Simulation summary

| Compound | Space group | System | Theory | Result |
|---|---|---|---|---|
| SrNi2Ge | P6_3/mmc, #194 | Ag_Ni defect, site fraction 1/16 | PBEsol | density of states within about 0.4 eV of the Fermi level 0.603 states/eV per atom |
| Fe6B2Si | Immm, #71 | Mn_Fe defect (10-fold site), site fraction 1/24 | HSEsol | density of states within about 0.4 eV of the Fermi level 0.318 states/eV per atom; spin polarisation near the Fermi level -32.67 %; net spin moment of the cell 64.41 μB; largest spin moment on one atom 3.447 μB |
| Mg6Pd2Cu | P-3m1, #164 | - | HSE06 | density of states within about 0.4 eV of the Fermi level 0.286 states/eV per atom |
| CuInGe2O6 | R3, #146 | Pb_Cu defect, site fraction 1/4 | LAK | density of states within about 0.4 eV of the Fermi level 0.063 states/eV per atom |
| Co2NiCuAl4 | Amm2, #38 | - | r²SCAN | density of states within about 0.4 eV of the Fermi level 0.462 states/eV per atom |
| Ti6FeCo | C2/m, #12 | - | vdW-DF | density of states within about 0.4 eV of the Fermi level 1.183 states/eV per atom |
| BaCaNi4Ge2 | P-6m2 | Mn substituting for Ni (6-fold site), 1 in 16 | r2SCAN+rVV10 | density of states within about 0.4 eV of the Fermi level 0.589 states/eV per atom; spin polarisation near the Fermi level -2.38 %; net spin moment of the cell 4.913 μB; largest spin moment on one atom 3.785 μB |
| Ta2MoGa | P4/mmm | Al substituting for Ga, 1 in 8 | HSE06 | density of states within about 0.4 eV of the Fermi level 0.416 states/eV per atom |
| L21 Co2FeAl | - | Ag_Co defect, site fraction 1/16 | HSE06 | density of states within about 0.4 eV of the Fermi level 0.195 states/eV per atom; spin polarisation near the Fermi level 39.51 %; net spin moment of the cell 42 μB; largest spin moment on one atom 3.215 μB |
| Ta2Cu3Ga | P2/m, #10 | - | HSE06 | density of states within about 0.4 eV of the Fermi level 0.573 states/eV per atom |
| V4In2CN | P-3m1 | P substituting for C, 1 in 4 | HSE06 | density of states within about 0.4 eV of the Fermi level 0.449 states/eV per atom |
| Zr3TaCr8 | Cm | - | HSE06 | density of states within about 0.4 eV of the Fermi level 0.420 states/eV per atom |